DFT results

[r²SCAN] ScTi2VO6 (space group R3), neutral Ti self-interstitial, simulation box of 40 atoms (remark: doubtful): density of states N(E) averaged over approximately EF ± 0.4 eV = 0.293 states/eV per atom, max. atomic spin moment ms = 2.040 μB
[r²SCAN] Fe2PdNi6(001) surface (space group C2/m), 7.1 Å thin film: E_vac − EF = 4.3 eV
[PET-OMat-S (machine-learned potential)] Fe5Ni3 (space group Cmmm), neutral Fe-on-Ni antisite defect (next to 8 Fe and 4 Ni), 32-atom cell, Ni-rich growth conditions: E_f = 0.4 eV
[r²SCAN+rVV10] AuAg(11-20) surface (space group P-6m2), 8.6 Å thin film (remark: doubtful: it includes the strain energy of another functional's geometry): surface energy = 1.3 J/m²